Computed values

| compound | symmetry | method | result |
|---|---|---|---|
| C6H2Br2N2O | P212121 | r²SCAN+rVV10 | C 2p electron count per atom (filled states) 2.5; centre of gravity of the occupied C 2p states with respect to the top of the valence band -5.13 eV; H 1s electron count per atom (filled states) 0.6; centre of gravity of the occupied H 1s states with respect to the top of the valence band -5.67 eV; O 2p electron count per atom (filled states) 3.7; centre of gravity of the occupied O 2p states with respect to the top of the valence band -6.15 eV |
| Ti2Ru5GeB2 | P4/mbm | r2SCAN | ε_1 at 633 nm 17; optical dielectric constant (imaginary part, 633 nm) 29 |
| TiCoIrSi | F-43m | r2SCAN | avg. spin mag. moment per Co (own + induced) 1.99 Bohr magnetons |
| CeZrTaN3 | P21/m | r2SCAN | N(E_F) including spin-orbit coupling 0.31 per eV per atom |
| K2MnZr2Se6 | C2/m | r²SCAN+rVV10 | avg. spin mag. moment per Mn (own + induced) 5 Bohr magnetons |
| Na8HfP4 | Fd-3m | r2SCAN | mean Bader charge on sodium atoms 0.81 e; mean Bader charge on hafnium atoms 1.64 e; mean Bader charge on phosphorus atoms -2.02 e |
| Tl2Mn3S6 | C2/m | r2SCAN | partial DOS of Tl 6s states at E_F per eV and Tl atom 0.058; partial DOS of Tl 6p states at E_F per eV and Tl atom 0.17; partial DOS of Mn 3d states at E_F per eV and Mn atom 0.43; partial DOS of S 3p states at E_F per eV and S atom 0.37 |
| Hg7P6Br4 | P21/c | r2SCAN | bandgap pressure coefficient α_P 62.8 meV/GPa; calculated hydrostatic deformation potential of the gap (dE_g/dlnV) -2.18 eV; calculated derivative of the smallest direct gap with respect to ln V -2.18 eV; bulk modulus 34.7 GPa |